Computed values

crystal, symmetry, system, method, remark, result
CH3 on Ru(0001) in the presence of 6.9 nm⁻² of preadsorbed CH3, -, A = 1.02 nm², rev-vdW-DF2, this method missed its lab check on clean surfaces, E_ad (negative = bound) -2.02 eV; change in E_ads with respect to the pristine surface (positive = less strongly bound) 0.46 eV
glassy Si2N2O, -, "one Kr atom, migration bottleneck of one amorphous cell, 6 Si, 5 N and 1 O in the ring, nearest atom of the unperturbed glass 1.72 Å from the centre, shortest contact Kr···Si = 2.35 Å", r2SCAN+rVV10, not checked against measurements; a learned potential made the glass; bonds of the glass change, "gas permeation barrier, taken as the maximum insertion energy along the easiest path through the glass with respect to the free gas 6.46 eV; diffusion barrier (highest point on the lowest-barrier path through the glass, relative to the lowest-energy site) 6.08 eV; permeation-barrier zero-point correction ΔE_ZPE 0.03 eV"
polar Pca2₁ phase of HfO2 with 6.25 cat.% Sc and compensating vacancies on 1.56% of O sites, -, "(111) film, -3% epitaxial strain, one Hf30Sc2O63 SQS supercell", r2SCAN+rVV10, not checked against measurements, lattice parameter a 5.153 Å; lattice constant b 4.963 Å; unit-cell edge c 5.017 Å
zinc-blende BP, -, "Zn on B's site, in the growth that favours it most, with chemical potentials relative to the elements of -0.2 eV for Zn and -0.57 eV for B", r2SCAN with HSE06 band edges, not checked against measurements, formation energy E_f of the defect with charge -1 for a Fermi level at the top of the valence band 3.42 eV; formation energy ΔE_f with the Fermi level at the center of the bandgap 2.44 eV
Ti(C6H6)2 adsorbed on Al-terminated γ-TiAl(110), -, -, rev-vdW-DF2, -, longest Ti-C bond length in the adsorbate 2.28 Å; longest C-C bond length in the adsorbate 1.43 Å
Cu2O(100) with 5.6 bridging OH per nm² (a model of copper's native oxide), -, "tetrakis(dimethylamido)hafnium adsorbed on a full inhibitor layer of ethanol (bound by EtOH + OH* → C2H5O* + H2O; 5.6 per nm²), 1.43 nm² cell, gas at 10 Pa", transition-state theory on rev-vdW-DF2//r2SCAN+rVV10, not checked against measurements; with estimated vibrations, "common logarithm of the fraction of sites occupied by the intact molecule at equilibrium at 250 °C, disregarding reactions -11.1"
Ag, Fm-3m, "interstitial F, most stable site, F next to 6 Ag, F taken from HF with release of H2", PBEsol on rescaled r2SCAN geometries, not checked against measurements, E_sol (no ZPE) 2.18 eV; ΔE_sol (with r2SCAN ZPE correction) 2.11 eV
low-density amorphous InGaZnO4 (4.75 g/cm³), -, "In atom (neighbours O at 2.09, 2.09, 2.12, 2.13 and 2.23 Å; nearest metal Ga at 2.98 Å; 2.83 Å from the defect) at interstitial H (charge 0; as H on metal; nearest metals Zn at 1.7 Å, In at 2.6 Å, In at 2.8 Å, In at 3.0 Å and Ga at 3.2 Å)", r²SCAN, a learned potential made the glass; the structure isn't a minimum in HSE06; this method's Ga and In couplings were 30 to 70% too small in two measured radicals; the isotropic part lacks core polarization; this form is never the stable one in HSE06, isotropic ¹¹⁵In HFCC -38.9 MHz; principal value of A(¹¹⁵In) with the smallest magnitude -37.2 MHz; ¹¹⁵In A-tensor principal value (middle by absolute value) -38.7 MHz; largest-magnitude principal value of the ¹¹⁵In hyperfine tensor -40.8 MHz